First-principles data

near-interface N-Si2 dangling bond in the Si$_2$N$_2$O/Si(001) system, 0.9 Å into the amorphous Si2N2O from interface 1, total charge +1, reaction: among the atoms of N-H + H on an anion, a step that breaks Si-H, Si-Si, Si-H and N-H and forms Si-Si, Si-N and H-H; r2SCAN (remark: one path at one site in one model; an end point may not be fully relaxed; the path dips below its start; not checked against measurements); reaction energy: 0.09 eV
gallium dangling bond back-bonded to three arsenic atoms near the interface of HfO$_2$ with the (110) surface of GaAs, 1.0 Å into the GaAs from interface 2, the lower (110) face of GaAs against HfO2, total charge 0, reaction: Ga• + HF → Ga-F + H; r2SCAN (remark: one path at one site in one model; the released atom ends up bonded, not free; not checked against measurements); reaction energy: -0.94 eV
defect-free In-O bonding site near the interface of an a-SiO$_2$ film on a-InGaZnO$_4$ (model 2), 0.4 Å into the amorphous SiO2 from interface 1, total charge 0, reaction: among the atoms of In-O + HCl, a step that breaks In-O, In-O and In-O and forms In-O, In-O, In-Cl and Zn-O; HSE06 (remark: one path at one site in one model; an end point may not be fully relaxed; may include a change elsewhere in the stack; the path dips below its end; not checked against measurements); reaction energy: 0.03 eV
N DB with three Ga back bonds near the Si$_3$N$_4$/Al$_{0.25}$Ga$_{0.75}$N interfaces on the polar faces, 0.9 Å into the Al0.25Ga0.75N from interface 2, the N face, (000-1), of Al0.25Ga0.75N against Si3N4, total charge 0, reaction: N• + H2 → N-H + H; RPBE (remark: one path at one site in one model; the released atom ends up bonded, not free; the start is hardly a minimum; not checked against measurements); reaction energy: -1.03 eV
O-vacancy defect near the interface of an amorphous HfO$_2$ film on amorphous InGa$_3$Zn$_2$O$_8$, 0.7 Å into the amorphous InGa3Zn2O8 from interface 1, total charge +2, reaction: H in the O vacancy + H on a nearby anion → the vacancy + H2; HSE06 (remark: one path at one site in one model; the H2 is bound to the site; the end is hardly a minimum; the reactants have a lower arrangement; not checked against measurements); reaction energy: 1.10 eV
regular Si-Si bond near the Si$_4$O$_5$N$_2$/Si(001) interface, 1.0 Å into the Si from interface 1, total charge +1, reaction: among the atoms of Si-H-Si, a step that breaks Si-H and Si-H and forms Si-Si and O-H; HISS (remark: one path at one site in one model; the products have a lower arrangement; not checked against measurements); reaction energy: 1.36 eV
unsaturated bond on a Si atom bonded to three O atoms, close to the interface of SiO$_2$ on Si(110), 4.3 Å into the amorphous SiO2 from interface 2, total charge 0, reaction: Si• + H2 → Si-H + H; HSE06 (remark: one path at one site in one model; the reactants have a lower arrangement; the products have a lower arrangement; this method missed its lab check); reaction energy: 0.15 eV
Si DB (SiO2≡Si•) near the SiO$_2$/strained Si$_{0.75}$Ge$_{0.25}$(110) interface (Si$_{0.75}$Ge$_{0.25}$ lattice-matched to Si), 1.4 Å into the amorphous SiO2 from interface 1, total charge 0, reaction: Si• + H2O → Si-OH + H; HISS (remark: one path at one site in one model; the released atom ends up bonded, not free; an end point may not be fully relaxed; the path dips below its start; not checked against measurements); reaction energy: -0.58 eV